DFT results

Nb4Co3IrPb4 (space group P-43m) by LDA (VWN) (remark: doubtful: it includes the strain energy of another functional's geometry) => energy of mixing from NbIrPb and NbCoPb in the F-43m structure 15.49 meV/atom